DFT results

Compound & Space group & Method & ⟨ħω_p⟩ [eV] \\
\hline
AlTa3C2 MAX phase & - & r2SCAN, from the Fermi surface & 1.74 \\
Ba3Ge2N2 & P21/m & r2SCAN+rVV10, from the Fermi surface & 1.97 \\
Be2Pt2IrNd & P6/mmm, no. 191 & r2SCAN+rVV10, from the Fermi surface & 5.10 \\
GaRuY & Pnma, no. 62 & r2SCAN, from the Fermi surface & 3.16 \\
La2CBr & P-3m1 & r2SCAN, from the Fermi surface & 2.33 \\
BaAu2Bi2 & P21/m & PBE, from the Fermi surface & 3.47 \\
MoNbB4 & Immm, no. 71 & r2SCAN, from the Fermi surface & 6.55 \\
NiHfSi3 & Cmmm, no. 65 & r2SCAN, from the Fermi surface & 3.44 \\
TcAs & Pnma, no. 62 & r2SCAN, from the Fermi surface & 3.13 \\
Sn4Na9 & P63/mmc, no. 194 & r2SCAN, from the Fermi surface & 2.74 \\
Bi2PdLa & P4/nmm, no. 129 & r2SCAN+rVV10, from the Fermi surface & 3.79 \\
antiperovskite InTi3N & - & PBEsol, from the Fermi surface & 1.55 \\